At the PBE0-D3(BJ)//ωB97X-D3(BJ) level, the dissociative (e,2e) reaction of gas-phase HNiPr<sub>2</sub> leading to neutral NiPr<sub>2</sub> and the H⁺ ion (parent molecule: diisopropylamine) shows a reaction threshold energy from thermochemistry at 0 K of 17.45 eV. At the r2SCAN level, wurtzite ZnO with 50% Mg on the cation sublattice ((0001) film, +2% biaxial strain, one Zn<sub>24</sub>Mg<sub>24</sub>O<sub>48</sub> SQS, lowest-barrier unconstrained switching path found, 48 f.u.) (remark: not checked against measurements) shows a ΔE<sub>sw</sub> (switching barrier) of 47.6 meV per formula unit. According to scalar-relativistic r²SCAN, an isolated pair of neutral Li and Zn atoms (lowest electronic state found, the interaction energy over the bare nuclei's repulsion) (remark: not checked against measurements) has a screening function Φ(R = 1.3 Å) of 0.00687, a screening function Φ(R = 1.4 Å) of 0.00542, a screening function Φ(R = 1.5 Å) of 0.00426, a screening function Φ(R = 1.6 Å) of 0.00333, a screening function Φ(R = 1.8 Å) of 0.00203 and a screening function Φ(R = 2 Å) of 0.000994. At the a collision-limit estimate on CCSD(T)//PBE0-D3(BJ) level, the gas-phase reaction GeH3(OH) → GeH2(OH) + H (remark: not checked against measurements) shows a log10(k∞,max/s⁻¹) at 200 °C of -22.0, a log10(k∞,max/s⁻¹) at 300 °C of -15.2 and a log10(k∞,max/s⁻¹) at 400 °C of -10.4. According to PBEsol on r²SCAN geometries, Y substituting for Cu at the (111) coherent twin boundary in copper (Fm-3m) (remark: not checked against measurements) has a segregation energy at the site closest to the fault plane (negative = bound) of -0.031 eV. According to rev-vdW-DF2, CCH<sub>2</sub>CH<sub>2</sub>CCCH<sub>2</sub>CHC(ads) → CCH<sub>2</sub>CH<sub>2</sub>C(ads) + CCH<sub>2</sub>CHC(ads) on Ir(211) (remark: not checked against measurements) has a ΔE<sub>rxn</sub> (species adsorbed separately) of -0.30 eV. At the ωB97M-V/C-PCM//B3LYP-D4 level, the reaction in water with HCl and Nb(O)(OH)2(NHNb(O)(OH)2) as reactants and Nb(O)(OH)2(NH2) and Nb(O)Cl(OH)2 as products (undissociated molecules at 1 mol/L in pure water, no explicit solvent) (remark: checked against only a few measurements) shows a Gibbs free energy of reaction at 25 °C of -72.0 kJ mol⁻¹. According to RPBE on r²SCAN+rVV10 geometries, the TiN/o-Hf<sub>0.5</sub>Zr<sub>0.5</sub>O<sub>2</sub>/TiN stack in short circuit ((001)-oriented Pca2_1 film, Ti-terminated (111) electrodes) (8 cation planes thick, ordered alloy, at -2% biaxial strain, rock-salt TiN strained to fit the film, abrupt single-domain model, polarization counted from cubic fluorite) (remark: not checked against measurements) has an electric field in the film perpendicular to the interfaces (positive in the polarisation direction) of -2.0 MV/cm. According to DD-RSH-CAM, substitutional W on the Y site in YAl<sub>3</sub>N<sub>4</sub> (Cm) (alloy with an ordered atomic arrangement) has a maximum stable charge state of 3 e and a lowest charge state that is stable of 0.00 e. According to rev-vdW-DF2, the reaction Ni(acac)2(g) + 2 SiH2I2(g) → NiSi2(s) + 3 C2H2(g) + 4 CO(g) + 4 H2(g) + 4 HI(g) (acac: acetylacetonate) (remark: this method missed its lab check, putting depositions too far uphill) has a reaction energy from total electronic energies of 14.60 eV, a Gibbs free energy of reaction at 200 °C and 1 bar partial pressure of each gas of 4.90 eV, a Gibbs free energy of reaction at 300 °C and 1 bar partial pressure of each gas of 3.20 eV and a Gibbs free energy of reaction at 400 °C and 1 bar partial pressure of each gas of 1.50 eV. At the transition-state theory with Eckart tunneling on PW6B95-D3(BJ)//ωB97X-D3(BJ) level, the gas-phase ligand-exchange reaction Ga(CH<sub>3</sub>)<sub>3</sub> + TiCl<sub>4</sub> → Ga(CH<sub>3</sub>)<sub>2</sub>Cl + Ti(CH<sub>3</sub>)Cl<sub>3</sub> (remark: not checked against measurements; a lower saddle may exist) shows a log10 k at 100 °C (high-pressure limit, k in cm³ molecule⁻¹ s⁻¹) of -16.1, a log10 k at 200 °C (high-pressure limit, k in cm³ molecule⁻¹ s⁻¹) of -15.9, a log10 k at 300 °C (high-pressure limit, k in cm³ molecule⁻¹ s⁻¹) of -15.8 and a log10 k at 400 °C (high-pressure limit, k in cm³ molecule⁻¹ s⁻¹) of -15.7. At the rev-vdW-DF2//r²SCAN+rVV10 level, the reaction Hf-O-H* + ZrCl4 → Hf-O-ZrCl3* + HCl (next cycle's ligand exchange; following O-H* + HfCl4 → O-HfCl3* + HCl and then O-HfCl3* + H2O → O-HfCl2(OH)* + HCl and then O-HfCl2(OH)* + H2O → O-HfCl(OH)2* + HCl and then O-HfCl(OH)2* + H2O → O-Hf(OH)3* + HCl; the grafted Hf is bonded to one O and one OH of the surface) on α-cristobalite SiO<sub>2</sub>(101) with 4.9 single Si-OH groups per nm² (in-plane supercell area 1.63 nm²) (remark: not checked against measurements) shows an energy of reaction between isolated reactants and isolated products of -0.38 eV, a best-site reaction energy including product desorption, from separated reactants to separated products (best of the sites found) of -0.55 eV, a reaction energy from separated reactants to adsorbed products, before desorption of -0.60 eV and a desorption energy of the gas-phase product of 0.21 eV. According to CCSD(T)//ωB97X-D3(BJ), the gas-phase ion-pair formation e⁻ + TaClBr3 → TaClBr2⁺ + Br⁻ + e⁻ (remark: not checked against measurements) has a reaction threshold energy from thermochemistry at 0 K of 7.79 eV. According to r²SCAN+rVV10, a free-standing (0001) film of 3 cation layers cut from wurtzite (P63mc) AlN (2×2 cell, with 1 × (N³⁻ added on the positive face and N³⁻ taken off on the negative face) per 33 Å² cell) (remark: not checked against measurements) has a cation layer 1 effective coordination number (layers numbered from the +P face) of 3.7, a cation layer 2 effective coordination number (layers numbered from the +P face) of 3.9 and a cation layer 3 effective coordination number (layers numbered from the +P face) of 3.1. According to rev-vdW-DF2, the surface reaction MoOF<sub>4</sub>(ads) + H(ads) → MoOF<sub>3</sub>(ads) + HF(ads) on Mo(110) (remark: this method missed its lab check; the saddle is only one stage's, and another may be higher; DFT didn't follow the whole path) has an E<sub>TS</sub> − E<sub>IS</sub>, with the reactants adsorbed separately as the initial state of 1.47 eV. At the rev-vdW-DF2//r²SCAN+rVV10 level, the etch step (*Ge)2(*SiCl)SiCl → the surface without it + SiCl2(g) (SiCl2 leaving, with its neighbour's Cl; Ge in place of two of the site's Si neighbours) on (2×1)-reconstructed Si(100) carrying one Cl on every dimer atom (1.18 nm² slab cell) (remark: not checked against measurements; for the first to leave a perfect terrace) shows an E<sub>rxn</sub> to the adsorbed product state of 3.87 eV. At the r²SCAN+rVV10 level, the etch step HCl(g) → Cl (on 1 Zr) + H (on 1 O) (HCl splitting its H-Cl bond, starting over Zr and O) on fluorinated monoclinic ZrO2(-111), with 18.0 F per nm² (1.33 nm² cell) (remark: not checked against measurements; a higher saddle may lie on the way; the saddle covers only a later part of the step; the saddle covers only part of the step; the surface is metastable, as it has a lower form) shows a reverse barrier of 0.07 eV. At the ωB97M-V without VV10//ωB97X-D3(BJ) level, gaseous B(CF3)3 (name: tris(trifluoromethyl)borane) shows a total dipole moment of 0.01 D. According to HSE06, Sc-doped monoclinic ZrO<sub>2</sub> (P21/c) with Sc on 6.25% of cation sites and charge-compensating vacancies on 1.56% of O sites (0 GPa, Zr<sub>30</sub>Sc<sub>2</sub>O<sub>63</sub> quasirandom supercell, single configuration) has a ⟨ε^S⟩, static relative permittivity of 18.9, a lowest principal static dielectric constant at constant strain of 16.3, a middle principal static relative permittivity at fixed strain of 19.6 and a highest principal static relative permittivity at constant strain of 20.9. According to DD-RSH-CAM, Ni on Sc's site in ScAl7N8 (Cm) (an ordered alloy) (remark: this method missed its lab check on levels) has a zero-phonon line energy E<sub>ZPL</sub> for capture of an electron by the defect with charge 0 of 3.45 eV, an E<sub>rel</sub> (e⁻ capture at q = 0) of 0.83 eV, a mean phonon energy ħω for electron capture at q = 0 of 90 meV, a lower bound on the HR factor for electron capture at charge 0 of 9.2, a classical energy barrier to non-radiative electron capture by the defect in charge state 0 of 2.06 eV and a peak emission energy E<sub>em</sub> for electron capture at charge 0 (if radiative) of 2.62 eV. According to HSE06, YNiSi3 (Cmmm) (r2SCAN structure, axes a < c < b) has a ballistic conductance per unit area across the (111) plane of 0.420 ×10¹⁵ S/m². According to HSE06 ΔSCF on r²SCAN+rVV10 geometries, a Si atom (bonded to H and 3 C) of intact adsorbed SiHMe3 on clean amorphous InGaZnO<sub>4</sub> (surface coverage 0.86 nm⁻²) (remark: its lab check passed, but had no case like this; one small patch, and a learned potential made the glass; at best metastable, as a reacted form is lower) has a binding energy E<sub>b</sub> of the silicon 2p3/2 level with respect to the vacuum level of the surface without adsorbates (calibrated to one measured line) of 106.73 eV. At the harmonic transition-state theory on r²SCAN+rVV10//rev-vdW-DF2 level, chlorine transfer from adsorbed MoCl<sub>4</sub> to the Si-terminated (10-11) surface of hexagonal MoSi<sub>2</sub> to form adsorbed MoCl<sub>3</sub> (remark: the same calculation in rev-vdW-DF2 missed its lab check on barriers; the surface itself rearranges; the barrier may be too low, as DFT didn't follow the whole path) shows a base-10 logarithm of the forward reaction rate constant in s⁻¹ at 200 °C of 10.4, a base-10 logarithm of the forward reaction rate constant in s⁻¹ at 300 °C of 10.8, a base-10 logarithm of the forward reaction rate constant in s⁻¹ at 400 °C of 11.0, a base-10 logarithm of the per-site reverse rate constant in s⁻¹ at 300 °C and unit coverages of 1.9 and a log₁₀ of the surface reaction probability per collision from the gas phase at 300 °C of 0.0. At the LDA level, polar orthorhombic (Pca21) ZrO2 with Zn on 6.25% of the cation sites and compensating vacancies on 3.12% of the O sites (stress-free, one quasi-random Zr30Zn2O62 cell, lowest unconstrained path found for polarization reversal in 32 formula units) (remark: not checked against measurements) shows a ΔE<sub>sw</sub> (switching barrier) of 4.3 meV per formula unit.